GeBiSb₃Te₇ [P3m1], neutral Sb vacancy (site 2 of 3), cell size N_atoms = 36
functional: rev-vdW-DF2
average outward breathing displacement of the defect's nearest neighbours: -0.032 Å
largest displacement magnitude among host-lattice atoms: 0.192 Å

Cd2ZnS2Se [I-4m2], (100) surface, 4.1 Å film
functional: PBEsol
ionisation energy: 5.62 eV